Formula & Symmetry & Case & Functional & Remark & W 4f core-level shift relative to the perfect crystal [eV] \\
\hline
2H-WS2 & P63/mmc & C on S's site next to interstitial H, 2H polytype, at the measured lattice, charge -1, atom: W with 1 C at 2.11 Å and 5 S at 2.40 to 2.41 Å, 2.1 Å from the defect & HSE06 ΔSCF on r2SCAN geometries & such values missed their lab check, which had only other elements & -0.73 \\